Simulation summary

single O2 molecule on a suspended graphene membrane with one hydrogen-passivated pore (six atoms of one ring removed, 6 edge sites, one H per site), at the vdW adsorption minimum by r2SCAN+rVV10 -> distance of its centre of mass from the sheet's mid-plane 2.32 Å, lateral distance of its centre of mass from the defect's centre 0.55 Å, acute angle between the molecule's axis and the sheet's normal 68 degrees, Bader charge of the molecule -0.03 e, shortest distance from the molecule's O to the sheet's H 2.71 Å, shortest distance from the molecule's O to the sheet's C 3.19 Å
single CO on free-standing 1L 1H-MoS2 (one molecule) with one Mo and all six of its S neighbours missing, chemisorbed by r2SCAN+rVV10 (remark: one such state, which may not be the lowest) -> distance of its centre of mass from the sheet's mid-plane 0.00 Å, lateral distance of its centre of mass from the defect's centre 0.93 Å, acute angle between the line from the molecule's O to its C and the sheet's normal 90 degrees, Bader charge of the molecule -1.09 e, shortest distance from the molecule's C to the sheet's Mo 1.96 Å, O-C bond length in the molecule 1.261 Å
one N2 molecule on free-standing monolayer h-BN with a divacancy, chemisorbed by r2SCAN+rVV10 (remark: bonds of the sheet break open; one such state, which may not be the lowest) -> distance of its centre of mass from the sheet's mid-plane 0.25 Å, lateral distance of its centre of mass from the defect's centre 0.03 Å, acute angle between the molecule's axis and the sheet's normal 71 degrees, Bader charge of the molecule -1.50 e, shortest distance from the molecule's N to the sheet's B 1.45 Å, shortest distance from the molecule's N to the sheet's N 1.48 Å